Cu₄InTb (space group F4̄3m, No. 216) by r2SCAN → second-order elastic constant C11 178 GPa, second-order elastic constant C12 85.6 GPa, second-order elastic constant C44 66.0 GPa
Br₄Cl₂PaTl₂ (space group C2/m, No. 12) by r2SCAN+rVV10 → nearest-neighbour Pa–Cl distance 2.61 Å, nearest-neighbour Pa–Br distance 2.80 Å, nearest-neighbour Tl–Cl distance 3.24 Å
Zn3CrN4 (space group Pmn21) by r2SCAN → average atomic basin volume of zinc from Bader analysis 10.4 Å³, average atomic basin volume of chromium from Bader analysis 7.5 Å³, average atomic basin volume of nitrogen from Bader analysis 12.9 Å³
Ag₈Mg₂Sc (space group C2/m, No. 12) by r2SCAN → nearest-neighbour Mg–Ag distance 2.86 Å, nearest-neighbour Sc–Ag distance 2.91 Å
B₂FeRh₃Ru₂Sc₂ (space group Pbam, No. 55) by r2SCAN → net magnetic moment μ 0.00 μB/atom; vs lab value: B2FeRh3Ru2Sc2 (phase not stated): saturation moment per atom = 0.3 μB (4 K, at 2 T)
Br₈Pu₂Tl₃ (space group C2/m, No. 12) by r2SCAN+U → absolute local spin moment on Pu including SOC 5.03 μB, total spin magnetization with SOC 10.73 μB per formula unit
MnRaS₂ (space group Cmcm, No. 63) by r2SCAN+rVV10 → E_above_hull 0.0 meV per atom, cohesive energy 4.58 eV per atom, density 5.47 g/cm3, heat of formation with spin-orbit effects included -1.761 eV per atom
NbSiZr (space group P4/nmm, No. 129) by r2SCAN → reflectance (λ = 450 nm) 53 %, reflectance (λ = 550 nm) 51 %, reflectance (λ = 633 nm) 51 %, reflectance (λ = 650 nm) 52 %
CoGe₂MgO₆ (space group P1̄, No. 2) by r2SCAN+U → ∂Eg/∂p -5.1 meV/GPa, calculated ∂Eg/∂(ln V) 0.65 eV, calculated dE_g^dir/d ln V 0.28 eV, d ln μ/d ln V of the magnetic moment μ 0.01, bulk modulus 129 GPa
Ag₂Ga₃Zn₂ (space group C2/m, No. 12) by r2SCAN → occupation n_4p per Ga atom 2.6, DOS-weighted average of E − EF over occupied Ga 4p states -3.81 eV
CuF₆Mo (space group I4/mmm, No. 139) by r2SCAN+U → average atomic basin volume of copper from Bader analysis 8.6 Å³, average atomic basin volume of molybdenum from Bader analysis 10.6 Å³, average atomic basin volume of fluorine from Bader analysis 15.5 Å³
La6FeAs2 (space group P-62m) by r2SCAN+rVV10 → second-order elastic constant C11 72.4 GPa, second-order elastic constant C12 31.5 GPa, second-order elastic constant C13 38.5 GPa, second-order elastic constant C33 82.2 GPa, second-order elastic constant C44 32.9 GPa